triclinic Mo2O2(PO4)(P2O7) in P-1, #2 | r2SCAN+U shifted to the HSE06 gap | calculated onset above band gap 1.26 eV | onset of direct absorption at 10 per μm 3.17 eV | direct absorption at 589 nm 0.00 per μm | efficiency of an ideal solar cell 0.5 μm thick by direct absorption 11.4 %
monoclinic K3PrHo2Te6 in C2/m, #12 | r2SCAN+rVV10 shifted to the HSE06 gap (remark: 4f levels left out) | calculated onset above band gap 0.89 eV | onset of direct absorption at 10 per μm 2.90 eV | direct absorption at 589 nm 0.00 per μm | efficiency of an ideal solar cell 0.5 μm thick by direct absorption 4.9 %
BaMg2P2 in P-3m1 | r2SCAN+rVV10 shifted to the HSE06 gap | calculated onset above band gap 0.71 eV | onset of direct absorption at 10 per μm 2.54 eV | direct absorption at 589 nm 0.00 per μm | efficiency of an ideal solar cell 0.5 μm thick by direct absorption 8.4 %
Sr2MnZrS5 in Cmc21 | r2SCAN shifted to the HSE06 gap | calculated onset above band gap 0.34 eV | onset of direct absorption at 10 per μm 2.83 eV | direct absorption at 589 nm 1.2 per μm | efficiency of an ideal solar cell 0.5 μm thick by direct absorption 17.6 %
monoclinic CsPrSiTe4 in P21/m, #11 | r2SCAN+rVV10 shifted to the HSE06 gap (remark: 4f levels left out) | calculated onset above band gap 0.59 eV | onset of direct absorption at 10 per μm 2.66 eV | direct absorption at 589 nm 0.70 per μm | efficiency of an ideal solar cell 0.5 μm thick by direct absorption 15.3 %
triclinic Co3Cr3Sb2O16 in P1, #1 | r2SCAN+U shifted to the HSE06 gap | calculated onset above band gap 0.12 eV | onset of direct absorption at 10 per μm 2.54 eV | direct absorption at 589 nm 0.00 per μm | efficiency of an ideal solar cell 0.5 μm thick by direct absorption 17.3 %
monoclinic Ba2PrWO6 in C2/m, #12 | r2SCAN+U shifted to the HSE06 gap (remark: 4f levels left out) | calculated onset above band gap 1.57 eV | onset of direct absorption at 10 per μm 2.58 eV | direct absorption at 589 nm 0.33 per μm | efficiency of an ideal solar cell 0.5 μm thick by direct absorption 7.2 %
tetragonal Bi4O4ICl3 in P4mm, #99 | r2SCAN shifted to the HSE06 gap+SOC | calculated onset above band gap 0.68 eV | onset of direct absorption at 10 per μm 3.25 eV | direct absorption at 589 nm 0.00 per μm | efficiency of an ideal solar cell 0.5 μm thick by direct absorption 7.7 %
Cs4HgAs2 in R-3m | r2SCAN+rVV10 shifted to the HSE06 gap | calculated onset above band gap 0.72 eV | onset of direct absorption at 10 per μm 2.36 eV | direct absorption at 589 nm 2.2 per μm | efficiency of an ideal solar cell 0.5 μm thick by direct absorption 13.4 %
tetragonal InCrSbO6 in P42nm, #102 | r2SCAN+U shifted to the HSE06 gap | calculated onset above band gap 0.09 eV | onset of direct absorption at 10 per μm 2.42 eV | direct absorption at 589 nm 0.00 per μm | efficiency of an ideal solar cell 0.5 μm thick by direct absorption 18.3 %
orthorhombic Cs5As2Br2 in Cmce, #64 | r2SCAN+rVV10 shifted to the HSE06 gap | calculated onset above band gap 0.55 eV | onset of direct absorption at 10 per μm 1.30 eV | direct absorption at 589 nm 0.18 per μm | efficiency of an ideal solar cell 0.5 μm thick by direct absorption 8.2 %
orthorhombic strontium disulfide in Immm, #71 | r2SCAN+rVV10 shifted to the HSE06 gap | calculated onset above band gap 1.24 eV | onset of direct absorption at 10 per μm 5.19 eV | direct absorption at 589 nm 0.00 per μm | efficiency of an ideal solar cell 0.5 μm thick by direct absorption 3.1 %
monoclinic Sb3O(PO4)3 in P21/m, #11 | r2SCAN shifted to the HSE06 gap | calculated onset above band gap 0.00 eV | onset of direct absorption at 10 per μm 4.09 eV | direct absorption at 589 nm 0.00 per μm | efficiency of an ideal solar cell 0.5 μm thick by direct absorption 12.6 %
monoclinic Li3ScPu2Te6 in C2/m, #12 | r2SCAN+rVV10 shifted to the HSE06 gap | calculated onset above band gap 0.48 eV | onset of direct absorption at 10 per μm 2.56 eV | direct absorption at 589 nm 3.9 per μm | efficiency of an ideal solar cell 0.5 μm thick by direct absorption 18.4 %
monoclinic MnCl2F in C2/m, #12 | r2SCAN+U shifted to the HSE06 gap | calculated onset above band gap 0.77 eV | onset of direct absorption at 10 per μm 2.16 eV | efficiency of an ideal solar cell 0.5 μm thick by direct absorption 12.0 %
trigonal LiBiSnCl6 in P-31c, #163 | r2SCAN shifted to the HSE06 gap+SOC | calculated onset above band gap 0.08 eV | onset of direct absorption at 10 per μm 2.90 eV | direct absorption at 589 nm 0.00 per μm | efficiency of an ideal solar cell 0.5 μm thick by direct absorption 14.0 %
orthorhombic Sr4Bi2S in Cmce, #64 | r2SCAN shifted to the HSE06 gap+SOC | calculated onset above band gap 0.20 eV | onset of direct absorption at 10 per μm 1.53 eV | direct absorption at 589 nm 26 per μm | efficiency of an ideal solar cell 0.5 μm thick by direct absorption 19.0 %
monoclinic Tl3ErSc2Se6 in C2/m, #12 | r2SCAN+rVV10 shifted to the HSE06 gap (remark: 4f levels left out) | calculated onset above band gap 1.13 eV | onset of direct absorption at 10 per μm 2.95 eV | direct absorption at 589 nm 0.26 per μm | efficiency of an ideal solar cell 0.5 μm thick by direct absorption 7.9 %
Rb3Bi2USe6 in C2/m | r2SCAN+rVV10 shifted to the HSE06 gap | calculated onset above band gap 0.28 eV | onset of direct absorption at 10 per μm 3.62 eV | direct absorption at 589 nm 8.0 per μm | efficiency of an ideal solar cell 0.5 μm thick by direct absorption 25.5 %
triclinic CaSe4Br6 in P-1, #2 | r2SCAN+rVV10 shifted to the HSE06 gap | calculated onset above band gap 0.19 eV | onset of direct absorption at 10 per μm 2.60 eV | direct absorption at 589 nm 0.00 per μm | efficiency of an ideal solar cell 0.5 μm thick by direct absorption 11.8 %
tetragonal NaZnP in P4/nmm, #129 | r2SCAN shifted to the HSE06 gap | calculated onset above band gap 0.53 eV | onset of direct absorption at 10 per μm 3.20 eV | direct absorption at 589 nm 0.0091 per μm | efficiency of an ideal solar cell 0.5 μm thick by direct absorption 11.7 %
CaGeTe2 in R-3m | r2SCAN+rVV10 shifted to the HSE06 gap | calculated onset above band gap 0.01 eV | onset of direct absorption at 10 per μm 2.27 eV | direct absorption at 589 nm 1.3 per μm | efficiency of an ideal solar cell 0.5 μm thick by direct absorption 20.6 %
tetragonal CoGaAlS4 in P4122, #91 | r2SCAN shifted to the HSE06 gap | calculated onset above band gap 0.01 eV | onset of direct absorption at 10 per μm 2.41 eV | direct absorption at 589 nm 0.00 per μm | efficiency of an ideal solar cell 0.5 μm thick by direct absorption 16.6 %
rhombohedral Sr2RuIrO6 in R-3, #148 | r2SCAN shifted to the HSE06 gap | calculated onset above band gap 0.17 eV | onset of direct absorption at 10 per μm 0.90 eV | direct absorption at 589 nm 27 per μm | efficiency of an ideal solar cell 0.5 μm thick by direct absorption 19.2 %